| crystal | space group | theory | density of states within about 0.2 eV of the Fermi level [states/eV per atom] | mean Fermi velocity [10⁵ m/s] |
|---|---|---|---|---|
| RuPt<sub>2</sub>Cd | P4/mmm | HISS | 0.420 | 6.792 |